DFT results

DFT (PBEsol) gives hexagonal Mn2CrB6 (space group P6/mmm) (remark: without LO-TO splitting) a highest optical phonon frequency at Γ of 983 1/cm.